DFT results

Calculations on the (112̄0) face of SnSi₃ (P3m1, trigonal) (10.0 Å slab, dangling bonds saturated with H) with DFT-r2SCAN yield a surface energy relative to the bulk and H2 molecules of 0.093 J/m².

Calculations on an isolated sheet of Pt₄SeS₇ (P3m1, trigonal) (1L nanosheet) with PBE+D3(BJ) yield a mean distance to the nearest neighbour of 2.398 Å, a height between the outermost atoms of 2.682 Å and a lattice constant a of 7.111 Å.